Computed values

Calculations on a Zn atom (bonded to 4 O; 3.37 Å from the defect) at an O vacancy with one H 4.1 Å away (charge -1; as H on metal; the missing O was bonded to 1 In and 3 Zn; the metals nearest to the vacant site are In at 1.4 Å, Zn at 1.8 Å, Zn at 2.1 Å, Zn at 2.7 Å and Zn at 3.3 Å) in amorphous indium-zinc oxide (1:3 In:Zn) with HSE06 on r²SCAN geometries (remark: such values missed their lab check; a learned potential made the glass; it may ionize in a larger cell; metals trap two of the electrons, and in HSE06 such forms are almost never as stable as charge +1) yield a quadrupole coupling C_Q of ⁶⁷Zn of 19.5 MHz.
With LAK on r²SCAN geometries, we obtain for a Zn atom (neighbours O at 1.86, 1.91 and 1.94 Å; nearest metal Zn at 2.76 Å; 2.15 Å from the defect) at an O vacancy (charge +2; the missing O was bonded to 3 Zn; nearest metals Zn at 2.1 Å, Zn at 2.7 Å, Zn at 2.7 Å, Ga at 3.2 Å and Zn at 3.3 Å) in amorphous Ga-Zn oxide (Ga:Zn = 1:2) (remark: such values missed their lab check; a learned potential made the glass; includes a lasting rearrangement of the glass) a quadrupole coupling C_Q of ⁶⁷Zn of 52.1 MHz and a field-gradient asymmetry η of 0.30.
Calculations on a Zn atom (neighbours O at 1.86, 1.98, 2.05 and 2.12 Å; nearest metal Ga at 2.50 Å; 2.67 Å from the defect) at an O vacancy (charge +2; the missing O was bonded to 1 Ga and 2 Zn; nearest metals Zn at 2.0 Å, Zn at 2.7 Å, Ga at 2.7 Å, Zn at 2.8 Å and Zn at 3.0 Å) in amorphous gallium-zinc oxide (1:5 Ga:Zn) with HSE06 on r²SCAN geometries (remark: such values missed their lab check; a learned potential made the glass; includes a lasting rearrangement of the glass) yield a quadrupole coupling C_Q of ⁶⁷Zn of -33.6 MHz and a field-gradient asymmetry η of 0.36.
Calculations on a Zn atom (bonded to 4 O; 3.72 Å from the defect) at interstitial H (charge -1; as a hydroxyl; nearest metals Ga at 2.4 Å, Ga at 2.4 Å, Ga at 2.6 Å, Ga at 2.9 Å and Ga at 3.0 Å) in amorphous gallium-zinc oxide (2:1 Ga:Zn) with r²SCAN (remark: such values missed their lab check; a learned potential made the glass; metals trap two of the electrons; includes a lasting rearrangement of the glass) yield a quadrupole coupling C_Q of ⁶⁷Zn of 33.7 MHz and a field-gradient asymmetry η of 0.39.
Calculations on a Zn atom (bonded to 5 O at 1.94 to 2.15 Å) in amorphous indium-zinc oxide (1:2 In:Zn) (quenched, defect-free, sample ID 7) with r²SCAN (remark: such values missed their lab check; a learned potential made the glass) yield a quadrupole coupling C_Q of ⁶⁷Zn of -8.7 MHz and a field-gradient asymmetry η of 0.71.
With r²SCAN, we obtain for a Zn atom (bonded to 4 O at 1.96 to 2.06 Å) (the higher in coupling of 2 such) in amorphous indium-zinc oxide (1:5 In:Zn) (quenched, defect-free, sample ID 4) (remark: such values missed their lab check; a learned potential made the glass) a quadrupole coupling C_Q of ⁶⁷Zn of 46.8 MHz and a field-gradient asymmetry η of 0.04.
With HSE06 on r²SCAN geometries, we obtain for a Zn atom (bonded to 4 O at 1.87 to 1.99 Å) in a-In–Ga–Zn–O with cation ratio In:Ga:Zn = 1:3:6 (quenched, defect-free, sample ID 8) (remark: such values missed their lab check; a learned potential made the glass; the sign means little, as η is near 1) a quadrupole coupling C_Q of ⁶⁷Zn of 21.0 MHz.
Calculations on a Zn atom (bonded to 4 O; 3.15 Å from the defect) at interstitial H (charge -1; as H on metal; nearest metals Zn at 1.7 Å, Ga at 1.8 Å, Zn at 3.1 Å, Zn at 3.2 Å and Ga at 3.2 Å) in amorphous gallium-zinc oxide (1:1 Ga:Zn) with r²SCAN (remark: such values missed their lab check; a learned potential made the glass; usually not the lowest form at this charge; the sign means little, as η is near 1) yield a quadrupole coupling C_Q of ⁶⁷Zn of 24.8 MHz and a field-gradient asymmetry η of 0.91.
With r²SCAN, we obtain for a Zn atom (bonded to 4 O; 3.80 Å from the defect) at an O vacancy holding one H (charge -1; as H on metal; the missing O was bonded to 3 In; nearest metals In at 2.1 Å, In at 2.6 Å, In at 2.6 Å, Ga at 2.6 Å and Ga at 3.1 Å) in amorphous In-Ga-Zn oxide (In:Ga:Zn = 2:1:3) (remark: such values missed their lab check; a learned potential made the glass; the structure isn't a minimum in HSE06; it may ionize in a larger cell; metals trap two of the electrons, and in HSE06 such forms are almost never as stable as charge +1) a quadrupole coupling C_Q of ⁶⁷Zn of -17.8 MHz and a field-gradient asymmetry η of 0.68.